Calculated properties

amorphous hydrogenated silicon carbonitride (a-SiCN:H) containing 39 at.% hydrogen (Si36N22C28H54 model), reaction Si-CH3 + H2S → Si-SH + CH4 of one molecule with one Si-CH3 bond, at one 1.87 Å bond picked as typical, with the attacked Si bonded to 1 H and 3 C, and the leaving C to 3 H and 1 Si at angles of 105°, 113° and 114° to the bond, in the product / r²SCAN+rVV10 (remark: the glass is a bond-switching model) / distance between the attacked Si and the S of the molecule: 2.16 Å